DFT results

With r2SCAN with HSE06's shift, we obtain for non-crystalline As15Ge30Se55 (remark: a learned potential made the glass; this method failed a lab check: Tauc gap, between like materials) a computed band gap energy by the Tauc method of 1.33 eV. With r2SCAN with HSE06's shift, we obtain for non-crystalline SiMgOxNy (Si:Mg = 90:10, O:N = 71:29) (remark: a learned potential made the glass) a computed band gap energy by the Tauc method of 5.46 eV and a refractive index n at λ = 633 nm of 1.653.